Computed values

tetragonal CaLa5S8 (space group I-4), gadolinium incorporated on the lanthanum sublattice (site 1 of 2), 1-in-10 replacement; r2SCAN; substitutional energy: 0.47 eV
MnCo2Al (space group Fm-3m), V substituting for Mn, 1 in 8; PBEsol; substitutional energy: -0.62 eV
monoclinic Sn3Si5Ge8 (space group Pm), aluminum incorporated on the silicon sublattice (site 3 of 5), 1-in-10 replacement; PET-OMAD-S (machine-learned potential); substitutional energy: -0.08 eV
rhombohedral Na2LaO6I (space group R-3), fluorine incorporated on the oxygen sublattice, 1-in-18 replacement; HSE06; substitutional energy: -1.00 eV